Simulation summary

* reaction Ru(cymene)(chd)* → Ru(chd)* + cymene* on Ru(0001) precovered with 5.0 H per nm², 1.59 nm² cell, chd: 1,3-cyclohexadiene, cymene: p-cymene: RPBE//rev-vdW-DF2 (remark: the search may have missed a lower arrangement of the layer; any barrier to entering the layer is left out; DFT didn't follow the whole path) Ea,app (from the gas-phase reactant) 2.20 eV
* reaction Ir(EtCp)(chd)* → Ir(cyclo[CH2CHCHCHCHCH])(EtCp)* + H* on Ir(100), chd: 1,3-cyclohexadiene: RPBE//rev-vdW-DF2 Ea,app (from the gas-phase reactant) 0.80 eV
* the reaction N2H4* → 2 NH2* on Mo(321) precovered with 2.7 CH2CHCH2 per nm², 1.11 nm² cell: optB88-vdW//rev-vdW-DF2 (remark: the same calculation in rev-vdW-DF2 missed its lab check on clean surfaces' barriers; any barrier to entering the layer is left out) Ea,app (from the gas-phase reactant) -1.23 eV
* Rh(acac)(CO)₂* → Rh(acac)(CO)* + CO* on Rh(111) with 15.9 Zn per nm² preadsorbed, 1.57 nm² cell, acac: acetylacetonate: RPBE//rev-vdW-DF2 Ea,app (from the gas-phase reactant) 1.38 eV